Compound & Space group & Case & Functional & Remark & Result & lab value \\
\hline
CuHgTlTe$_{3}$ & Cm & - & r²SCAN & - & polycrystalline shear modulus in the Voigt-Reuss-Hill approximation 16.32 GPa; Young's modulus E in the Hill approximation 43.35 GPa; Hill-averaged Poisson ratio 0.328; polycrystalline longitudinal elastic wave velocity v$_{l}$ 2.977 km s⁻¹; speed of sound (shear waves, polycrystal) 1.506 km s⁻¹; θ$_{D}$ from elastic constants 157.1 K & - \\
IrCo6Ag5 & Cmmm & - & SevenNet-l3i5 (machine-learned potential) & - & polycrystalline shear modulus in the Voigt-Reuss-Hill approximation 55.92 GPa; Young's modulus E in the Hill approximation 149.2 GPa; Hill-averaged Poisson ratio 0.334; polycrystalline longitudinal elastic wave velocity v$_{l}$ 4.614 km s⁻¹; speed of sound (shear waves, polycrystal) 2.304 km s⁻¹; θ$_{D}$ from elastic constants 317.4 K & - \\
MnNi$_{5}$Ag$_{6}$ & Immm & - & SevenNet-0 (machine-learned potential) & - & polycrystalline shear modulus in the Voigt-Reuss-Hill approximation 36.80 GPa; Young's modulus E in the Hill approximation 100.5 GPa; Hill-averaged Poisson ratio 0.365; polycrystalline longitudinal elastic wave velocity v$_{l}$ 4.269 km s⁻¹; speed of sound (shear waves, polycrystal) 1.968 km s⁻¹; θ$_{D}$ from elastic constants 270.7 K & - \\
ZnHg$_{5}$S$_{2}$Te$_{4}$ & P3m1 & cell parameters taken from CdHg$_{5}$S$_{2}$Te$_{4}$ & PET-OMat-S (machine-learned potential) & - & polycrystalline shear modulus in the Voigt-Reuss-Hill approximation 14.74 GPa; Young's modulus E in the Hill approximation 38.28 GPa; C11 53.68 GPa; C12 21.18 GPa; C13 18.27 GPa; C33 62.74 GPa & - \\
Y$_{6}$HgIn$_{5}$ & Cmmm & - & MACE-MPA-0 (machine-learned potential) & - & polycrystalline shear modulus in the Voigt-Reuss-Hill approximation 19.70 GPa; Young's modulus E in the Hill approximation 53.24 GPa; Hill-averaged Poisson ratio 0.351; polycrystalline longitudinal elastic wave velocity v$_{l}$ 3.565 km s⁻¹; speed of sound (shear waves, polycrystal) 1.708 km s⁻¹; θ$_{D}$ from elastic constants 191.1 K & - \\
LaRuRhPt$_{3}$ & Imma & - & SevenNet-l3i5 (machine-learned potential) & - & polycrystalline shear modulus in the Voigt-Reuss-Hill approximation 60.53 GPa; Young's modulus E in the Hill approximation 163.8 GPa; Hill-averaged Poisson ratio 0.353; polycrystalline longitudinal elastic wave velocity v$_{l}$ 4.393 km s⁻¹; speed of sound (shear waves, polycrystal) 2.091 km s⁻¹; θ$_{D}$ from elastic constants 264.5 K & - \\
RbBiSTe & R3m & - & DFT-LDA & - & polycrystalline shear modulus in the Voigt-Reuss-Hill approximation 20.83 GPa; Young's modulus E in the Hill approximation 53.12 GPa; C11 69.07 GPa; C12 21.99 GPa; C13 27.80 GPa & - \\
IrNi$_{4}$ & I4/mmm & - & SevenNet-l3i5 (machine-learned potential) & - & polycrystalline shear modulus in the Voigt-Reuss-Hill approximation 82.79 GPa; Young's modulus E in the Hill approximation 219.9 GPa; C11 367.7 GPa; C12 110.5 GPa; C13 187.1 GPa; C33 234.4 GPa & - \\
CoNi$_{2}$Si$_{4}$ & R$\bar{3}$m & - & MACE-MPA-0 (machine-learned potential) & - & polycrystalline shear modulus in the Voigt-Reuss-Hill approximation 29.81 GPa; Young's modulus E in the Hill approximation 83.82 GPa; C11 165.5 GPa; C12 147.8 GPa; C13 107.5 GPa; C33 299.7 GPa & - \\
CaZrSeO$_{6}$ & P312 & - & PET-OMat-S (machine-learned potential) & - & polycrystalline shear modulus in the Voigt-Reuss-Hill approximation 46.08 GPa; Young's modulus E in the Hill approximation 119.2 GPa; C11 224.7 GPa; C12 110.5 GPa; C13 44.27 GPa; C33 108.2 GPa & - \\
Li$_{2}$PbF$_{6}$ & P321 & - & GGA-PBEsol & - & polycrystalline shear modulus in the Voigt-Reuss-Hill approximation 16.28 GPa; Young's modulus E in the Hill approximation 42.68 GPa; C11 66.00 GPa; C12 31.85 GPa; C13 24.41 GPa & - \\
Mg$_{2}$Sc$_{2}$Cu & I4/mmm & - & PET-OMat-S (machine-learned potential) & - & polycrystalline shear modulus in the Voigt-Reuss-Hill approximation 30.74 GPa; Young's modulus E in the Hill approximation 76.86 GPa; C11 88.80 GPa; C12 30.18 GPa; C13 40.08 GPa; C33 65.45 GPa & - \\
Cu2HgSnS2Te2 & Fmm2 & - & MACE-MPA-0 (machine-learned potential) & - & polycrystalline shear modulus in the Voigt-Reuss-Hill approximation 14.54 GPa; Young's modulus E in the Hill approximation 39.42 GPa; Hill-averaged Poisson ratio 0.356; polycrystalline longitudinal elastic wave velocity v$_{l}$ 3.287 km s⁻¹; speed of sound (shear waves, polycrystal) 1.555 km s⁻¹; θ$_{D}$ from elastic constants 174.9 K & - \\
Cu$_{2}$InGaSe$_{2}$Te$_{2}$ & C2 & - & r²SCAN & - & polycrystalline shear modulus in the Voigt-Reuss-Hill approximation 25.45 GPa; Young's modulus E in the Hill approximation 66.51 GPa; Hill-averaged Poisson ratio 0.306; polycrystalline longitudinal elastic wave velocity v$_{l}$ 3.967 km s⁻¹; speed of sound (shear waves, polycrystal) 2.096 km s⁻¹ & - \\
Fe3Cu & Cmcm & - & PET-OMat-S (machine-learned potential) & - & polycrystalline shear modulus in the Voigt-Reuss-Hill approximation 32.44 GPa; Young's modulus E in the Hill approximation 91.11 GPa; highest Γ-point phonon frequency of the simulation cell 285.5 cm⁻¹; E − E(P63/mmc ordering) -25.68 meV atom⁻¹; Hill-averaged Poisson ratio 0.404; polycrystalline longitudinal elastic wave velocity v$_{l}$ 4.967 km s⁻¹ & - \\
La$_{5}$SeP$_{4}$ & R$\bar{3}$m & - & PET-MAD-S 1.6 (machine-learned potential) & - & polycrystalline shear modulus in the Voigt-Reuss-Hill approximation 42.27 GPa; Young's modulus E in the Hill approximation 105.1 GPa; C11 122.2 GPa; C12 34.11 GPa; C13 48.70 GPa; C33 106.5 GPa & - \\
YPd2 & Fd-3m & - & PET-OMat-S (machine-learned potential) & - & polycrystalline shear modulus in the Voigt-Reuss-Hill approximation 41.35 GPa; Young's modulus E in the Hill approximation 110.7 GPa; C11 153.6 GPa; C12 94.77 GPa; C44 51.97 GPa; Hill-averaged Poisson ratio 0.339 & - \\
C$_{5}$H$_{4}$F$_{2}$OS$_{2}$ & C2/c & - & rVV10 & - & polycrystalline shear modulus in the Voigt-Reuss-Hill approximation 4.90 GPa; Young's modulus E in the Hill approximation 12.68 GPa; Hill-averaged Poisson ratio 0.295 & - \\
NiPbBr$_{6}$ & R$\bar{3}$ & - & optB88-vdW & - & polycrystalline shear modulus in the Voigt-Reuss-Hill approximation 10.62 GPa; Young's modulus E in the Hill approximation 28.59 GPa; C11 46.15 GPa; C12 22.40 GPa; C13 23.83 GPa; C33 46.70 GPa & - \\
PdAu$_{5}$Ga$_{2}$Bi$_{2}$ & P3m1 & - & PET-OMat-S (machine-learned potential) & doubtful: it relaxed to a cell whose proportions differ from the given one's by over 8% & polycrystalline shear modulus in the Voigt-Reuss-Hill approximation 6.61 GPa; Young's modulus E in the Hill approximation 19.18 GPa; C11 92.85 GPa; C12 76.48 GPa; C13 52.96 GPa; C33 62.72 GPa & - \\
Al & P6/mmm & - & EAM (force field) & - & polycrystalline shear modulus in the Voigt-Reuss-Hill approximation 14.38 GPa; Young's modulus E in the Hill approximation 40.66 GPa; C11 112.1 GPa; C12 70.80 GPa; C13 52.88 GPa; C33 131.8 GPa & Al (Fm-3m): shear modulus 25 GPa, Young's modulus 70.3 GPa (isotropic) \\
V$_{3}$Mo$_{2}$Cr$_{4}$ & P$\bar{3}$m1 & - & PET-OMat-S (machine-learned potential) & - & polycrystalline shear modulus in the Voigt-Reuss-Hill approximation 77.87 GPa; Young's modulus E in the Hill approximation 209.4 GPa; C11 320.5 GPa; C12 168.2 GPa; C13 183.5 GPa; C33 306.0 GPa & - \\
Pb$_{4}$GeS$_{2}$Se$_{3}$ & R$\bar{3}$m & - & r²SCAN & - & polycrystalline shear modulus in the Voigt-Reuss-Hill approximation 33.07 GPa; Young's modulus E in the Hill approximation 82.82 GPa; C11 96.29 GPa; C12 27.44 GPa; C13 42.04 GPa & - \\
Au$_{2}$Ag$_{2}$In & C2/c & - & PET-OMat-S (machine-learned potential) & - & polycrystalline shear modulus in the Voigt-Reuss-Hill approximation 20.35 GPa; Young's modulus E in the Hill approximation 56.90 GPa; Hill-averaged Poisson ratio 0.398; polycrystalline longitudinal elastic wave velocity v$_{l}$ 3.054 km s⁻¹; speed of sound (shear waves, polycrystal) 1.258 km s⁻¹; θ$_{D}$ from elastic constants 159.6 K & - \\
ZrFeC$_{2}$ & P4/nmm & - & r²SCAN & - & polycrystalline shear modulus in the Voigt-Reuss-Hill approximation 129.7 GPa; Young's modulus E in the Hill approximation 334.8 GPa; C11 434.7 GPa; C12 167.6 GPa; C13 170.6 GPa; C33 518.4 GPa & - \\
Sr$_{2}$HgPBi & P2$_{1}$/m & - & MACE-MPA-0 (machine-learned potential) & - & polycrystalline shear modulus in the Voigt-Reuss-Hill approximation 15.23 GPa; Young's modulus E in the Hill approximation 39.29 GPa; Hill-averaged Poisson ratio 0.290; polycrystalline longitudinal elastic wave velocity v$_{l}$ 2.914 km s⁻¹; speed of sound (shear waves, polycrystal) 1.586 km s⁻¹; θ$_{D}$ from elastic constants 162.9 K & - \\
FeCo2Ir2ZnGa2 & Imma & - & MACE-MPA-0 (machine-learned potential) & - & polycrystalline shear modulus in the Voigt-Reuss-Hill approximation 76.73 GPa; Young's modulus E in the Hill approximation 202.7 GPa; highest Γ-point phonon frequency of the simulation cell 233.6 cm⁻¹; E − E(P4mm ordering) 3.689 meV atom⁻¹; Hill-averaged Poisson ratio 0.321; polycrystalline longitudinal elastic wave velocity v$_{l}$ 4.893 km s⁻¹ & - \\
CdSc$_{2}$S$_{4}$ & R$\bar{3}$m & - & PET-MAD-S 1.6+D3(BJ) (machine-learned potential) & - & polycrystalline shear modulus in the Voigt-Reuss-Hill approximation 25.22 GPa; Young's modulus E in the Hill approximation 64.49 GPa; C11 123.5 GPa; C12 33.65 GPa; C13 21.14 GPa; C33 63.78 GPa & - \\
PbO & Fm-3m & on the lattice of BaO & optPBE-vdW & - & polycrystalline shear modulus in the Voigt-Reuss-Hill approximation 23.01 GPa; Young's modulus E in the Hill approximation 57.30 GPa; C11 54.98 GPa; C12 28.74 GPa; C44 33.51 GPa; Hill-averaged Poisson ratio 0.245 & - \\
WRhCoCu & F$\bar{4}$3m & - & r²SCAN & doubtful: the cell is unstable against strain in DFT & polycrystalline shear modulus in the Voigt-Reuss-Hill approximation 43.13 GPa; Young's modulus E in the Hill approximation 122.2 GPa; C11 253.2 GPa; C12 241.7 GPa; C44 117.8 GPa; Hill-averaged Poisson ratio 0.417 & - \\
Hf$_{2}$TiVO$_{8}$ & C2/m & - & PET-OMat-S (machine-learned potential) & - & polycrystalline shear modulus in the Voigt-Reuss-Hill approximation 102.4 GPa; Young's modulus E in the Hill approximation 264.5 GPa; Hill-averaged Poisson ratio 0.292; polycrystalline longitudinal elastic wave velocity v$_{l}$ 7.083 km s⁻¹; speed of sound (shear waves, polycrystal) 3.839 km s⁻¹; θ$_{D}$ from elastic constants 562.9 K & - \\
ordered LaP$_{0.5}$As$_{0.5}$ & Fd$\bar{3}$m & - & PET-OMat-S (machine-learned potential) & - & polycrystalline shear modulus in the Voigt-Reuss-Hill approximation 38.27 GPa; Young's modulus E in the Hill approximation 96.59 GPa; highest Γ-point phonon frequency of the simulation cell 243.8 cm⁻¹; E − E(R$\bar{3}$m ordering) -0.018 meV atom⁻¹; Hill-averaged Poisson ratio 0.262; polycrystalline longitudinal elastic wave velocity v$_{l}$ 4.623 km s⁻¹ & - \\